ωB97M-V/SMD//B3LYP-D4 run on Ge–H oxidation reaction between Ge(OH)3-H and H2O2 in water, 3 additional explicit water molecules, 1 M etchant, stepwise oxidation (remark: this method missed its lab check; probably too high, as this functional overestimates saddles with a long O-O bond) finished: electronic energy of the second transition state relative to the separated reactants (H-O forms, Ge-H breaks and O-O breaks) = 80.0 kJ/mol
HSE06 run on N_O defect in a-Ga-Zn-O (Ga/Zn = 1/2), fourfold oxygen site, Zn–O bonds of 1.96, 1.97, 1.99 and 2.00 Å before substitution, εF at the CBM, ½N2 and ½O2 as references (remark: a learned potential made the glass; not checked against measurements, and a related check on crystals missed; one site in one model) finished: formation energy (charge +1) = 6.77 eV, formation energy (charge -1) = 3.76 eV
ωB97M-V/SMD//B3LYP-D4 run on Si–O bond cleavage in SiH(OSiH3)2–OSiH3 (hydrogen silsesquioxane cluster model) by HF with H3O⁺ in aqueous solution, explicit solvation by 3 extra waters, 1 molar etchant in preassociated form, associative channel (remark: this method missed its lab check; in ωB97M-V/SMD it lies below a neighboring minimum, so is no barrier from that side) finished: Gibbs energy of the second transition state relative to the separated reactants (Si-O breaks, 25 °C) = 49.0 kJ/mol
optB88-vdW//rev-vdW-DF2 run on reaction MoF6* + H* → MoF5* + HF* on Si-terminated tetragonal MoSi2(112) precovered with 7.3 H per nm², surface cell area 1.24 nm² (remark: the same calculation in rev-vdW-DF2 missed its lab check on clean surfaces' barriers; the surface itself rearranges; the layer rearranges into a higher form than its reference, and a lower one may exist; a ligand has nearly left the adsorbed molecule; a lower path, on which other bonds change too, may exist) finished: activation barrier from the separately adsorbed reactants = 2.32 eV
ωB97M-V//ωB97X-D3(BJ) run on OH⁺ + Ir(OH)2 + 2e⁻ fragmentation channel of gas-phase Ir(OH)3 under electron impact (remark: not checked against measurements; a ground state's spin is unsure; spin-contaminated) finished: thermochemical threshold energy at 0 K = 16.13 eV
transition-state theory on optB88-vdW//r2SCAN+rVV10 run on a-Al2O3 (7.2 OH/nm²), tricarbonyl(cycloheptatriene)molybdenum adsorbed on a full inhibitor layer of bis(dimethylamino)dimethylsilane (bound by SiMe2(NMe2)2 + H* → SiC4H12N* + C2H7N; 1.8 per nm²), less one molecule per cell,, 1.11 nm² surface unit cell, gas-phase pressure of 10 Pa (remark: not checked against measurements; one patch of a glass that a learned potential made; the slab has a lower form; with estimated vibrations) finished: log10 of the equilibrium fractional coverage by the intact molecule, ignoring reactions (250 °C) = -3.2
rev-vdW-DF2 run on amorphous SiO2 with a surface OH density of 4.1 nm⁻², band of the rock of CH3 bonded to Si (the 2nd highest in wavenumber of 3 such; one mode per cell) at the reacting site before the step O-H* + O-SiMe2(NMe2)* → (O)2SiMe2* + HNMe2 (earlier: SiMe2(NMe2)2 binds at O-H and loses NMe2 as HNMe2), cell area 1.5 nm² (remark: not checked against measurements; one small patch, and a learned potential made the glass) finished: infrared intensity (per cell, field normal to the surface) = 0.0 km/mol
HSE06 on r2SCAN geometries run on amorphous InGaZnO4 of low density (5.24 g/cm³), Ga atom (neighbours O at 1.79, 1.81 and 1.85 Å; H at 1.69 Å; nearest metal Ga at 3.02 Å; 1.69 Å from the defect) at an O vacancy holding one H (charge -1; as H on metal; the missing O was bonded to 2 Ga and 1 Zn; nearest metals Ga at 1.7 Å, Ga at 1.8 Å, Zn at 3.1 Å, Zn at 3.3 Å and In at 3.4 Å) (remark: such values missed their lab check; a learned potential made the glass; metals trap two of the electrons, and in HSE06 such forms are almost never as stable as charge +1) finished: quadrupole coupling C_Q of ⁷¹Ga = -16.1 MHz, field-gradient asymmetry η = 0.76